Simulation summary

crystal, functional, energy from the start [eV]
"Si: silicon with 1 As added and 3 Si removed, in charge state −1, structure 686f3c", PBEsol, -0.32